compound, symmetry, functional, result
GaVO4, Cmcm, HSE06+BSE, Eb (lowest direct exciton) 1.295 eV; photon energy of the first optically allowed exciton resonance 3.587 eV; refractive index at λ = 589 nm from the Bethe–Salpeter equation 2.131
hexagonal InZrSc, P63/mmc, PET-OMat-S (machine-learned potential), lowest optical-branch frequency at the BZ center (negative for an imaginary mode) -32.38 cm^-1